{"compound": "C4Cl3CoO4Si", "space_group": "R3", "system": "uniaxial strain ∥ [11-20]: +1.5%, transverse dimensions constant", "method": "rVV10", "energy difference ΔE with respect to the unstrained lattice [meV/atom]": 0.210, "uniaxial stress σ (positive in tension) [GPa]": 0.232}